Compound	Symmetry	Case	Method	Lowest normal-mode frequency of a small supercell at tensile strain ε = 12.5% (centre-of-mass translations omitted, negative for an unstable mode) [THz]	Lowest normal-mode frequency of a small supercell at tensile strain ε = 15% (centre-of-mass translations omitted, negative for an unstable mode) [THz]
cubic Al	Fm-3m, #225	stretched along [100] with all other stress components relaxed to a constant 8 GPa hydrostatic pressure, stress and strain in excess of their hydrostatic values	DFT (r2SCAN)	2.63	1.74